Simulation summary

hexagonal YNi$_{5}$ intermetallic (P6/mmm, no. 191), (21$\bar{3}$1) slab by r2SCAN meta-GGA -> WF 4.1 eV
cubic ZrCd$_{7}$ intermetallic (Fm$\bar{3}$m, no. 225), (100) slab by r2SCAN meta-GGA -> WF 3.9 eV
orthorhombic YMnAl intermetallic (Imma, no. 74), (121) slab by r2SCAN meta-GGA -> WF 3.5 eV
tetragonal yttrium cobalt boride YCo$_{2}$B$_{2}$(116) slab (I4/mmm, no. 139), NM calculation by r2SCAN meta-GGA -> WF 3.7 eV
trigonal Ti$_{2}$In intermetallic (P$\bar{3}$m1, no. 164), (10$\bar{1}$2) slab by r2SCAN meta-GGA -> WF 4.2 eV
hexagonal titanium phosphide Ti$_{5}$P$_{3}$(0001) slab (P6$_{3}$/mcm, no. 193) by r2SCAN meta-GGA -> WF 3.3 eV
A15 Mo3Si (Pm-3n), (221) surface by r2SCAN meta-GGA -> WF 4.2 eV
tetragonal Gd$_{2}$IrHg intermetallic (P4/mmm, no. 123), (110) slab by r2SCAN+rVV10 -> WF 3.4 eV
monoclinic Fe$_{8}$Co$_{2}$Ga intermetallic (C2/m, no. 12), (001) slab by r2SCAN meta-GGA -> WF 4.0 eV
cubic molybdenum zinc silicide Mo$_{6}$ZnSi(211) slab (Pm$\bar{3}$, no. 200) by r2SCAN meta-GGA -> WF 4.2 eV
gamma′-Ni$_{3}$Ga(111) slab by r2SCAN meta-GGA -> WF 4.8 eV
hexagonal V$_{5}$Si$_{3}$N(0001) slab (P6$_{3}$/mcm, no. 193) by r2SCAN meta-GGA -> WF 3.7 eV
tetragonal yttrium thorium silicide YTh$_{2}$Si$_{2}$(110) slab (P4/mbm, no. 127) by r2SCAN meta-GGA -> WF 3.0 eV
orthorhombic Sc$_{4}$SbS$_{3}$(201) slab (Cmmm, no. 65) by r2SCAN meta-GGA -> WF 3.3 eV
ErNiGeSi2 (Cmmm), (101) surface, no spin by r2SCAN meta-GGA -> WF 4.0 eV
MgRh2Si (Fm-3m), (331) surface by r2SCAN meta-GGA -> WF 4.1 eV
orthorhombic titanium platinum silicide TiPtSi(101) slab (Pnma, no. 62) by r2SCAN meta-GGA -> WF 4.2 eV
Fe3Co4Ga (P4/mmm), (112) surface by r2SCAN meta-GGA -> WF 4.8 eV
orthorhombic Co$_{3}$Ga$_{2}$Sn$_{2}$ intermetallic (Immm, no. 71), (103) slab by r2SCAN meta-GGA -> WF 4.3 eV
hexagonal Ni$_{2}$Ga intermetallic (P6$_{3}$/mmc, no. 194), (11$\bar{2}$0) slab, NM calculation by r2SCAN meta-GGA -> WF 4.9 eV
cubic Fe$_{3}$In$_{3}$Sn$_{4}$ intermetallic (Im$\bar{3}$m, no. 229), (100) slab by r2SCAN meta-GGA -> WF 4.2 eV
orthorhombic CaNi$_{3}$Zn$_{2}$ intermetallic (Cmmm, no. 65), (131) slab, NM calculation by r2SCAN meta-GGA -> WF 3.8 eV
orthorhombic SrAu$_{2}$Cd$_{5}$ intermetallic (Immm, no. 71), (110) slab by r2SCAN meta-GGA -> WF 3.1 eV
tetragonal gadolinium nickel boride GdNi$_{2}$B$_{2}$(116) slab (I4/mmm, no. 139) by r2SCAN meta-GGA -> WF 3.4 eV
tetragonal TiNiPt$_{6}$ intermetallic (P4/mmm, no. 123), (201) slab by r2SCAN meta-GGA -> WF 5.3 eV
monoclinic magnesium titanium nitride MgTi$_{5}$N$_{6}$(131) slab (C2/m, no. 12) by r2SCAN meta-GGA -> WF 2.7 eV
NiAs-type ScTe(20$\bar{2}$1) slab by r2SCAN meta-GGA -> WF 3.1 eV
hexagonal ZrTi$_{2}$ intermetallic (P6/mmm, no. 191), (30$\bar{3}$1) slab by r2SCAN meta-GGA -> WF 3.2 eV
V6NiGa (Pm-3), (312) surface by r2SCAN meta-GGA -> WF 3.9 eV
tetragonal lithium copper phosphide LiCu$_{2}$P$_{2}$(101) slab (I4/mmm, no. 139) by r2SCAN meta-GGA -> WF 3.7 eV
tetragonal Mn$_{3}$Al intermetallic (I4/mmm, no. 139), (111) slab by r2SCAN meta-GGA -> WF 4.2 eV
monoclinic manganese iron silicide MnFeSi$_{2}$(10$\bar{2}$) slab (P2$_{1}$, no. 4) by r2SCAN meta-GGA -> WF 4.5 eV